| Compound | Space group | Theory | Result |
|---|---|---|---|
| Mg-Zr-Ta compound MgZr2Ta | Cmmm | PET-MAD-S 1.6 (machine-learned potential) | shear modulus (Hill average) 33.76 GPa; Young's modulus (Hill average) 88.53 GPa; Poisson's ratio (Hill average) 0.311; longitudinal speed of sound in a polycrystal 4.068 km/s; transverse speed of sound in a polycrystal 2.130 km/s; elastic Debye temperature 254.6 K |
| Al3P2As | Pmm2 | GFN1-xTB (tight binding) | shear modulus (Hill average) 35.10 GPa; Young's modulus (Hill average) 90.14 GPa; Poisson's ratio (Hill average) 0.284; Vickers hardness (empirical estimate) 5.300 GPa; longitudinal speed of sound in a polycrystal 6.432 km/s; transverse speed of sound in a polycrystal 3.533 km/s |
| GaSBr | Pmn21 | optB88-vdW | shear modulus (Hill average) 15.18 GPa; Young's modulus (Hill average) 36.72 GPa; Poisson's ratio (Hill average) 0.210 |
| Rh-Al compound Rh7Al | Fm-3m | GFN1-xTB (tight binding) | shear modulus (Hill average) 106.3 GPa; Young's modulus (Hill average) 267.6 GPa; elastic constant C11 285.5 GPa; elastic constant C12 134.6 GPa; elastic constant C44 133.7 GPa; Poisson's ratio (Hill average) 0.259 |
| scandium indium niobium oxide (ScInNb2O8) | P2 | r2SCAN | shear modulus (Hill average) 68.38 GPa; Young's modulus (Hill average) 182.1 GPa; highest zone-centre vibration of the computed cell 813.8 cm⁻¹; energy of mixing from InNbO4 and ScNbO4 in the P2/c structure 3.613 meV/atom; Poisson's ratio (Hill average) 0.331; longitudinal speed of sound in a polycrystal 7.019 km/s |
| Pt-Ag compound PtAg5 | Cmmm | SevenNet-l3i5 (machine-learned potential) | shear modulus (Hill average) 33.15 GPa; Young's modulus (Hill average) 90.72 GPa; Poisson's ratio (Hill average) 0.368; longitudinal speed of sound in a polycrystal 3.707 km/s; transverse speed of sound in a polycrystal 1.692 km/s; elastic Debye temperature 218.5 K |
| thallium gallium aluminum arsenide (Tl2Ga2AlAs5) | I-4m2 | PET-OMAD-S (machine-learned potential) | shear modulus (Hill average) 25.72 GPa; Young's modulus (Hill average) 66.95 GPa; elastic constant C11 96.55 GPa; elastic constant C12 27.82 GPa; elastic constant C13 44.64 GPa; elastic constant C33 78.74 GPa |
| Zr3CN2 | Immm | PET-OMat-S (machine-learned potential) | shear modulus (Hill average) 149.0 GPa; Young's modulus (Hill average) 368.5 GPa; Poisson's ratio (Hill average) 0.236; longitudinal speed of sound in a polycrystal 7.867 km/s; transverse speed of sound in a polycrystal 4.623 km/s; elastic Debye temperature 658.2 K |
| Hf-Zr-Ir-Ga compound HfZrIr4Ga2 | Cmmm | SevenNet-l3i5 (machine-learned potential) | shear modulus (Hill average) 57.03 GPa; Young's modulus (Hill average) 156.7 GPa; highest zone-centre vibration of the computed cell 239.4 cm⁻¹; energy of mixing from HfIr2Ga and ZrIr2Ga in the I4/mmm structure -1.774 meV/atom; Poisson's ratio (Hill average) 0.373; longitudinal speed of sound in a polycrystal 4.284 km/s |
| yttrium titanium aluminum carbide (YTi2AlC) | P4/mmm | PET-OMAD-S (machine-learned potential) | shear modulus (Hill average) 81.23 GPa; Young's modulus (Hill average) 197.1 GPa; highest zone-centre vibration of the computed cell 579.7 cm⁻¹; Poisson's ratio (Hill average) 0.213; longitudinal speed of sound in a polycrystal 7.108 km/s; transverse speed of sound in a polycrystal 4.290 km/s |
| In4GaAs4Sb | R3m | PET-MAD-S 1.6 (machine-learned potential) | shear modulus (Hill average) 25.05 GPa; Young's modulus (Hill average) 65.06 GPa; elastic constant C11 93.27 GPa; elastic constant C12 36.95 GPa; elastic constant C13 31.15 GPa; elastic constant C33 99.77 GPa |
| cadmium tin sulfide (Cd4SnS5) | I4/mmm | PET-OMAD-S (machine-learned potential) | shear modulus (Hill average) 31.69 GPa; Young's modulus (Hill average) 82.94 GPa; elastic constant C11 110.3 GPa; elastic constant C12 59.25 GPa; elastic constant C13 44.71 GPa; elastic constant C33 132.2 GPa |
| MoW2H3 | Cmcm | MACE-MPA-0 (machine-learned potential) | shear modulus (Hill average) 119.9 GPa; Young's modulus (Hill average) 320.3 GPa; highest zone-centre vibration of the computed cell 1159 cm⁻¹; energy of mixing from WH and MoH in the P63/mmc structure 9.512 meV/atom; Poisson's ratio (Hill average) 0.336; longitudinal speed of sound in a polycrystal 5.770 km/s |
| MgIn2Se2Te2 | C2 | MACE-MPA-0 (machine-learned potential) | shear modulus (Hill average) 13.59 GPa; Young's modulus (Hill average) 34.77 GPa; Poisson's ratio (Hill average) 0.280; longitudinal speed of sound in a polycrystal 3.062 km/s; transverse speed of sound in a polycrystal 1.694 km/s; elastic Debye temperature 174.4 K |
| LuAuOSe | Cmme | PBEsol | shear modulus (Hill average) 40.13 GPa; Young's modulus (Hill average) 105.7 GPa; Poisson's ratio (Hill average) 0.318; longitudinal speed of sound in a polycrystal 3.700 km/s; transverse speed of sound in a polycrystal 1.913 km/s |
| AlYZn4 | P6/mmm | MACE-MPA-0 (machine-learned potential) | shear modulus (Hill average) 21.55 GPa; Young's modulus (Hill average) 58.90 GPa; elastic constant C11 134.7 GPa; elastic constant C12 49.94 GPa; elastic constant C13 46.70 GPa; elastic constant C33 110.4 GPa |